Simulation summary

Li$_{2}$AgVO$_{4}$ (I$\bar{4}$2m)
functional: r2SCAN+rVV10
computed gap's slope with the logarithm of the volume: 1.11 eV
gap's slope with pressure: -16.7 meV per GPa
computed least direct gap's slope with the logarithm of the volume: 2.44 eV

CrTiF6 (P-1)
functional: r2SCAN+U
density: 3.55 g/cm³

CuMnWTe$_{4}$ (P$\bar{4}$2c)
functional: r²SCAN
net magnetic moment: 0.00 μB/atom

NH4SbCl6 (C2/c)
functional: r2SCAN+D4
density: 2.63 g/cm³
energy above competing phases: -50 meV/atom

Cs$_{4}$NiO$_{5}$ (P$\bar{1}$)
functional: r2SCAN+U
remark: the magnetic order is undecided
net magnetic moment: 0.10 μB/atom

CaNiO$_{3}$ (P6$_{3}$mc), non-spin-polarized
functional: r²SCAN
volume: 11.2 Å³/atom

Heusler ScCu$_{2}$Al
functional: r²SCAN
bulk modulus: 119 GPa

Na2PbI4 (I4/mmm)
functional: r2SCAN+rVV10
net magnetic moment: 0.00 μB/atom

ScZrCuZn (P4/nmm)
functional: PBEsol
computed band gap: 0.00 eV

trigonal Mg$_{3}$As$_{2}$
functional: r2SCAN, fully quasi-harmonic
mean linear thermal expansion at 300 K in the full quasi-harmonic approximation by r2SCAN: 19.6 10⁻⁶/K

Na2CoS2 (Ibam)
functional: r²SCAN
largest atomic moment: 2.18 μB
magnetisation: 0.00 T
lead of parallel spins over the best other order: -125 meV per magnetic atom

LuCoGa$_{4}$Al (P4/mmm)
functional: r²SCAN
net magnetic moment: 0.00 μB/atom

MoO$_{2}$ (C2/m)
functional: r2SCAN+U
density: 5.73 g/cm³
energy above competing phases: 77 meV/atom
states at Fermi level: 0.10 per eV per atom
measured: MoO2 (monoclinic, P21/c): density 6.44 g/cm³

FeReO$_{4}$ (Immm)
functional: r²SCAN
largest atomic moment: 3.71 μB
magnetisation: 0.73 T
size of the spin polarisation at Fermi level: 100 %
lead of parallel spins over the best other order: 88 meV per magnetic atom

MnPdAs (P$\bar{6}$2m), double counting: fixed, kelvin: 600
functional: PBEsol+DMFT at 600 K with a fixed double counting
magnetic ions' share of the states at the poorer edge of the gap by DMFT, taken as 0 if there is no gap or a wide band sets it: 0.0 %
mean lasting moment of the Mn atoms by DMFT: 3.7 μB

NaAlSi$_{2}$O$_{6}$ jadeite, compare: mixture
functional: LDA against the same mixture
energy in LDA above the mixture of its competing phases: -43 meV per atom